First-principles data

Formula & Space group & System & Functional & Remark & Result \\
\hline
bare Ru(0001) versus amorphous SiO2 with 4.1 OH per nm² & - & initial uptake of (1-ethyl-1,4-cyclohexadiene)(ethylbenzene)ruthenium after the inhibitor butylphosphonic acid (100 Pa; a full layer wherever it stays), precursor at 10 Pa & transition-state theory on optB88-vdW//r2SCAN+rVV10 (no better than guessing on published processes) & r2SCAN+rVV10 missed its lab check on sticking probabilities; first steps on ideal surfaces, not a film's selectivity; one patch of a glass that a learned potential made; the reference surface relaxed to a lower form; the slab has a lower form; this approach missed its lab check on selectivity; uptake on Ru(0001) may be too low; uptake on SiO2 may be too low & log10 of the ratio of the uptake rate on Ru(0001) to that on SiO2 at 150 °C -44.6; log10 of the ratio of the uptake rate on Ru(0001) to that on SiO2 at 250 °C -36.9 \\
atomic H adsorbed on fluorinated rutile GeO2(110), with 5.6 terminal F and 5.6 bridging F per nm² & - & coverage of 0.93 × 10¹⁴ cm⁻² & r2SCAN+rVV10 & a self-trapped state could be lower; the gap nearly closes, so it's sensitive to the cell and method & net QTAIM charge of the adsorbate 0.75 e; adsorption-induced vacuum level shift -1.04 eV; absolute Hirshfeld spin moment of the adsorbate 0.00 μB \\
zinc blende Ge0.5Si0.5 & - & Sr at the Si position (SrSi) & DFT-r2SCAN & - & Q_Bader(Sr), q = +1 1.31 e; Q_Bader(Sr), q = 0 1.27 e; Q_Bader(Sr), q = -1 1.29 e; Q_Bader(Sr), q = -2 1.29 e \\
metathesis reaction SiH(CH3)3 + SiH2Cl2 → SiCl(CH3)3 + SiH3Cl in the gas phase & - & - & ωB97X-D3(BJ) & - & change in entropy from reactants to products at 298 K and 1 bar -5.1 J/(mol K); vibrational zero-point term in Δ_rH -1.7 kJ/mol \\
hydroxylated m-ZrO2(-111) with 4.5 bridging OH/nm² & - & reaction [C6H5N]H* + HfCl4 → [C6H5N]HfCl3* + HCl at a full inhibitor layer of aniline (bound by aniline + OH* → C6H6N* + H2O; 2.3 per nm²), 1.33 nm² periodic slab model & HSE06-D3(BJ)//r2SCAN+rVV10 & not checked against measurements; a higher saddle may lie on the way; from a constrained structure, not a true saddle; the true top may be higher & E_TS − E(separated reactants) -0.78 eV; surface reaction barrier starting from the adsorbed state 1.15 eV \\
Ti_3 adsorbed on F-covered α-cristobalite SiO2(101) (4.9 F/nm²) & - & most stable structure located, not reacted with the substrate & r2SCAN+rVV10 & this method missed its lab check; rests on an intact structure that is metastable against reacting with the surface; the flat form isn't level & binding energy per atom relative to isolated adatoms (positive = bound) 1.92 eV; dissociation energy for loss of one atom as an isolated adatom 2.53 eV; E/atom above the bulk metal 2.70 eV; average binding energy per atom of the supported cluster, free-atom reference (positive = bound) 2.18 eV \\
second transition state in the aqueous cleavage of the Si-H bond of Si(SiH3)3-H (a cluster model of silicon) by HF2⁻ & - & 3 further explicit waters, etchant at 1 mol/L, associative path; at this point: Si-H breaks and H transfer & B3LYP-D4/C-PCM & - & Si–H distance to the leaving group 1.927 Å; imaginary-mode frequency ν_i (magnitude) 335 cm-1 \\
amorphous Ga-Zn oxide (Ga:Zn = 5:1) & - & O atom (bonded to 2 Ga and 2 Zn; 3.89 Å from the defect) at an O vacancy holding two H (charge +2; as one H on metal and a hydroxyl; the missing O was bonded to 3 Ga; nearest metals Ga at 1.8 Å, Ga at 1.9 Å, Ga at 2.2 Å, Ga at 3.4 Å and Ga at 3.7 Å) & LAK on r2SCAN geometries & such values missed their lab check; a learned potential made the glass & ¹⁷O NMR quadrupolar coupling parameter C_Q 3.07 MHz \\
amorphous In-Ga-Zn oxide (In:Ga:Zn = 1:1:2) & - & Zn atom (bonded to 4 O at 1.94 to 2.19 Å), defect-free, quenched sample 2 & r2SCAN with semicore states & such values missed their lab check; a learned potential made the glass & C_Q(⁶⁷Zn) 26.0 MHz \\
ZnSe & F-43m & substitutional Be solute on the Zn site at a coherent (111) twin boundary, rotation twin, q = 0 & HSE06 on r2SCAN geometries & not checked against measurements & segregation energy at the site closest to the fault plane (negative = bound) 0.018 eV; minimum segregation energy among sites near the fault, negative if attractive -0.002 eV \\
CH2NH adsorbed on C49 TiSi2(021) with Si termination (a < c < b setting) & - & - & optB88-vdW//rev-vdW-DF2 & the same calculation in rev-vdW-DF2 missed its lab check on binding energies; the surface itself rearranges & Gibbs adsorption energy within the harmonic approximation at 200 °C and 10 Pa -0.55 eV; Gibbs adsorption energy within the harmonic approximation at 300 °C and 10 Pa -0.27 eV; Gibbs adsorption energy within the harmonic approximation at 400 °C and 10 Pa 0.00 eV \\
decomposition of chemisorbed or physisorbed CH3CHCH2 to surface-bound CH2CHCH2 and H on Al/Ni-terminated NiAl(110) & - & - & rev-vdW-DF2 & not checked against measurements & ΔE_r (each adsorbed species calculated separately) 0.17 eV \\